Simulation summary

r²SCAN+rVV10 predicts that a surface Ru atom (bonded to O and 9 Ru, and to Cl of the adsorbate; 1.1 Å below the adsorbate-free surface's top heavy atom; one of 4 alike) beside reacted SiCl4 (split into Cl2Si (on O and Ru) and 2 × Cl (on Ru)) on (2×2)-O_hcp/Ru(0001) at θ_O = 0.25 (areal coverage of 0.99 per square nanometer) (remark: other products may be lower) has a d(Ru–O) of 2.03 angstrom, a minimum bond distance r_min(Ru–Ru) of 2.59 angstrom, a maximum bond distance r_max(Ru–Ru) of 2.84 angstrom and a surface–adsorbate Ru–Cl bond length of 2.47 angstrom.